DFT results

| compound | system | functional | remark | mean d(M–F_3c) at the P⁺ surface [Å] | average Bader charge of 3-fold coordinated F on the positive polar surface [e] | mean d(M–O_4c) at the P⁺ surface [Å] | average Bader charge of 4-fold coordinated O on the positive polar surface [e] |
|---|---|---|---|---|---|---|---|
| a free-standing (0001) film of 6 cation layers cut from wurtzite (P63mc) ZnO | 2×2 cell, with 4 × (F⁻ added on the positive face and H⁺ added on the negative face) per 36 Å² cell | r²SCAN+rVV10 | not checked against measurements; the relaxation didn't fully converge; without spin, though a triplet is lower in r2SCAN+rVV10 | 2.10 | -0.74 | 2.04 | -1.10 |